Computed values

[r2SCAN] Mo5RhAl2 (P-4m2, #115): calculated electronic band gap = 0.00 eV
[PBEsol+DMFT] LaRuGe (P4/nmm, #129): calculated electronic band gap = 0.00 eV